Crystal; Symmetry; Case; Theory; Remark; Defect formation enthalpy ΔHf [eV]
MoTiN2; C2/m, No. 12; neutral vacancy on the Mo sublattice (site 3 of 3), supercell size: 32 atoms, reference: pure elements; r2SCAN; doubtful: it includes the strain energy of another functional's geometry; 1.7
BiCs; P21/c, No. 14; neutral Cs interstitial, Cs-rich limit, 32-atom supercell; PW91; doubtful: it includes the strain energy of another functional's geometry; 0.3